First-principles data

Calculations on a neutral vacancy on the gallium sublattice (v_Ga) in tetragonal VZn2Ga (space group #123) (32-site supercell, all Δμ = 0 relative to the elemental phases) with DFT-PBEsol yield a formation enthalpy of 1.99 eV. With DFT-HSE06, we obtain for neutral interstitial nitrogen (N_i) in tetragonal Ba8Sb5Te (space group #82) (28-site supercell, all Δμ = 0 relative to the elemental phases) (remark: doubtful: it includes the strain energy of another functional's geometry) a formation enthalpy of 1.61 eV. Calculations on Se substituting for Br (site 1 of 3) in CsInBr3 (space group P-1) (1 in 18) with DFT-PBEsol (remark: doubtful: the cells may differ in a second way, such as a distortion that only some of them made, so their differences needn't come from the stated change) yield a mean dopant–nearest-neighbour distance of 2.549 angstrom. Calculations on the (100) surface plane of tetragonal PuOCl (space group #129) (5.9 Å thick) with DFT-PBEsol yield a mean distance to the closest neighbouring atom of 2.458 angstrom, a geometric slab thickness excluding atomic radii of 3.905 angstrom and a shortest interatomic distance of 2.182 angstrom. With DFT-PBEsol, we obtain for a silver substitutional on copper (Ag_Cu) in monoclinic Hf6PdCu (space group #12) (1 out of 4) a density of states within about 0.4 eV of the Fermi energy of 0.839 states/eV per atom. Calculations on a cobalt substitutional on iridium (Co_Ir) (4-fold site) in tetragonal Mg2Ir5AlB2 (space group #127) (1 out of 20) with mBEEF yield a density of states within about 0.4 eV of the Fermi energy of 0.300 states/eV per atom. With vdW-DF2, we obtain for the (001) surface plane of tetragonal Pd4Te (space group #114) (5.7 Å thick) (remark: doubtful: it includes the strain energy of another functional's geometry) a γ_surf of 0.60 J m-2. Calculations on the (11-20) surface plane of rhombohedral Li4ZnN2 (space group #166) (7.2 Å thick) with DFT-HSE06 yield a γ_surf of 0.81 J m-2. With r2SCAN-L, we obtain for Ga substituting for V in wolframite-type InVO4 (space group P2/c) (1 in 4) a total spin magnetic moment of the cell of 2 Bohr magnetons and a maximum site-projected spin moment of 0.608 Bohr magnetons. Calculations on the (010) surface of Ni3Cu2Ga (space group Cmmm) (10.9 Å film) with DFT-r2SCAN yield a mean distance to the closest neighbouring atom of 2.438 angstrom, a geometric slab thickness excluding atomic radii of 9.126 angstrom and a shortest interatomic distance of 2.397 angstrom. With DFT-r2SCAN, we obtain for orthorhombic Ti6Mo2Al3Co (space group #65) a density of states within about 0.4 eV of the Fermi energy of 0.588 states/eV per atom, a spin polarization around the Fermi energy of 17.27 %, a maximum site-projected spin moment of 1.462 Bohr magnetons and a formation energy referenced to the Cmmm phases of Ti3MoAl2 and Ti3MoCo2 of 7.152 meV/atom. Calculations on the (100) surface of BaMg2Ge2 (space group I4/mmm) (9.2 Å film) with DFT-r2SCAN (remark: doubtful) yield a density of states within about 0.2 eV of the Fermi energy of 0.260 states/eV per atom. With DFT (LDA), we obtain for the (010) surface plane of orthorhombic BeZnSe2 (space group #26) (19.8 Å thick) an E_vac − E_VBM of 5.80 eV. With DFT-r2SCAN, we obtain for the (001) surface plane of orthorhombic Al2VO5 (space group #63) (9.6 Å thick) a maximum site-projected spin moment of 0.784 Bohr magnetons. Calculations on a neutral Bi vacancy in NaFe2BiO6 (space group R3) (40-atom cell) with DFT-PBEsol (remark: doubtful: the moment doesn't fit the electron count, so bands are partly filled on this k-mesh) yield a density of states within about 0.4 eV of the Fermi energy of 0.399 states/eV per atom, a spin polarization around the Fermi energy of -7.35 %, a total spin magnetic moment of the cell of 23.8 Bohr magnetons and a maximum site-projected spin moment of 2.310 Bohr magnetons. Calculations on the (001) surface plane of orthorhombic LaPtAl (space group #62) (15.6 Å thick) with DFT-PBEsol yield a density of states within about 0.2 eV of the Fermi energy of 0.730 states/eV per atom. Calculations on the (001) surface plane of monoclinic ScCuSSe (space group #12) (11.7 Å thick) with DFT-HSE06 yield a computed energy gap of 2.02 eV. With DFT-PBEsol, we obtain for the (11-20) surface plane of rhombohedral Cs5CuBi2 (space group #166) (16.1 Å thick) a γ_surf of 0.24 J m-2. Calculations on Sr2MgZn (space group Fm-3m) with DFT-r2SCAN yield a density of states within about 0.4 eV of the Fermi energy of 0.772 states/eV per atom. With MVS, we obtain for an atomically thin sheet of monoclinic NaTaOCl4 (space group #12) (2 layers thick) (remark: doubtful: the cells may differ in a second way, such as a distortion that only some of them made, so their differences needn't come from the stated change) an orientationally averaged effective hole mass (harmonic average) of 1.936 m0. Calculations on trigonal GaAl3As3Sb (space group #156) with DFT-HSE06 yield a cell volume per atom of 24.5 A^3/atom. With HSE03, we obtain for a thallium substitutional on aluminum (Tl_Al) (7-fold site) in orthorhombic SrZn2Al5 (space group #71) (1 out of 20) a density of states within about 0.4 eV of the Fermi energy of 0.241 states/eV per atom. With AM05, we obtain for a selenium substitutional on magnesium (Se_Mg) in cubic Mg2C (space group #225) (2.5% Se doping) a computed largest Eg near the Fermi energy of 0.485 eV and a computed occupied-unoccupied gap of 0.485 eV. Calculations on orthorhombic Ir6Zn3Al2Ga (space group #65) with DFT (LDA) (remark: doubtful: it includes the strain energy of another functional's geometry) yield a formation energy referenced to the P4/mmm phases of Ir2ZnAl and Ir2ZnGa of -0.190 meV/atom. With SCAN+rVV10, we obtain for Pb substituting for Al in LiZn2AlO4 (space group I-42m) (1 in 5) (remark: doubtful: it includes the strain energy of another functional's geometry) an energy of substitution of 7.22 eV. With DFT-HSE06, we obtain for Sb substituting for Sn in Cu2ZnSnSe4 (space group I-42m) (1 in 4) a computed occupied-unoccupied gap of 0.000 eV. With DFT-PBEsol, we obtain for orthorhombic MgW2O6 (space group #31) a density of states within about 0.4 eV of the Fermi energy of 0.329 states/eV per atom. With DFT-r2SCAN, we obtain for MgLa3Al2 (space group P-3m1) a density of states within about 0.4 eV of the Fermi energy of 0.692 states/eV per atom. Calculations on the (100) surface plane of monoclinic FrGaS2 (space group #15) (10.3 Å thick) with TASK yield an E_vac − E_VBM of 5.19 eV. With DFT-PBEsol, we obtain for a strontium substitutional on barium (Sr_Ba) (10-fold site) in monoclinic Ba2V3O9 (space group #4) (1 out of 4) an energy of substitution of 0.13 eV. With DFT-HSE06, we obtain for orthorhombic ordered Hf1.5Zr0.5O (space group #74) a density of states within about 0.4 eV of the Fermi energy of 0.349 states/eV per atom. With DFT-r2SCAN, we obtain for monoclinic AuNi3Sn3 (space group #8) a cell volume per atom of 17.2 A^3/atom.